First-principles data

formula	space group	theory	largest principal value of the lattice thermal conductivity tensor at 300 K calculated with the r²SCAN functional [W m⁻¹ K⁻¹]
MgAl2SiN4	I-42m	r2SCAN	125.55
calcium tin oxide CaSn2O5	Cmcm	r2SCAN	5.13